Simulation summary

ωB97M-V//r2SCAN+rVV10 predicts that MoO2Cl2 adsorbed on a full inhibitor layer of (dimethylamino)dimethyl(octyl)silane (bound by SiMe2(nOct)(NMe2) + H* → SiC10H23* + C2H7N; 2.8 per nm²), less one molecule per cell, on amorphous SiO<sub>2</sub> surface with an OH density of 4.1 nm⁻² (supercell area of 1.45 nm²) (remark: not checked against measurements; one patch of a glass that a learned potential made; the reference layer relaxed to a lower form; the slab has a lower form) has a molecular ΔE<sub>ads</sub> (negative for binding) of -0.68 eV.

rev-vdW-DF2//r2SCAN+rVV10 gives tricarbonyl(trimethylenemethane)ruthenium adsorbed on a full inhibitor layer of (dimethylamino)dimethyl(octyl)silane (bound by SiMe2(nOct)(NMe2) → SiC12H28N* + ½ H2; 1.9 per nm²), less one molecule per cell, on pristine Ru(0001) (supercell area of 1.57 nm²) (remark: not checked against measurements; it binds more strongly between the inhibitors; the reference layer relaxed to a lower form) a molecular ΔE<sub>ads</sub> (negative for binding) of -0.35 eV.

r2SCAN+rVV10 gives Mo(CO)6 adsorbed on chlorinated m-HfO<sub>2</sub>(-111) (2.3 terminal Cl/nm², 6.9 bridging Cl/nm²) (supercell area of 1.31 nm²) (remark: not checked against measurements; includes the strain of a crowded layer) a molecular ΔE<sub>ads</sub> (negative for binding) of -0.48 eV.

rev-vdW-DF2//r2SCAN+rVV10 predicts that trimethylindium adsorbed on a full inhibitor layer of aniline (bound by aniline → C6H6N* + ½ H2; 4.5 per nm²), less one molecule per cell, on clean TiN(100) (supercell area of 1.78 nm²) (remark: not checked against measurements) has a molecular ΔE<sub>ads</sub> (negative for binding) of -0.81 eV.

optB88-vdW//r2SCAN+rVV10 predicts that bis(ethylbenzene)molybdenum adsorbed on amorphous Al<sub>2</sub>O<sub>3</sub> bearing 7.2 fluorine atoms per square nanometer (supercell area of 2.22 nm²) (remark: not checked against measurements; a structure isn't fully relaxed; one patch of a glass that a learned potential made; the slab has a lower form) has a molecular ΔE<sub>ads</sub> (negative for binding) of -1.43 eV.

optB88-vdW//r2SCAN+rVV10 predicts that bis(diethylamino)silane adsorbed on a full inhibitor layer of aniline (bound by aniline → C6H6N* + ½ H2; 2.7 per nm²), less one molecule per cell, on pristine W(110) (supercell area of 1.48 nm²) (remark: not checked against measurements) has a molecular ΔE<sub>ads</sub> (negative for binding) of -2.01 eV.

r2SCAN+rVV10 predicts that RuO4 adsorbed on bare Cu(110) (1.08 nm² cell) has a molecular ΔE<sub>ads</sub> (negative for binding) of -4.95 eV.

HSE06-D3(BJ)//r2SCAN+rVV10 gives MoOCl4 adsorbed on Si(100)-2×1 fully covered by H–Si–Si–NH<sub>2</sub> dimers with the same orientation along the row (supercell area of 1.18 nm²) (remark: not checked against measurements; an electron probably moves on adsorption) a molecular ΔE<sub>ads</sub> (negative for binding) of -1.72 eV.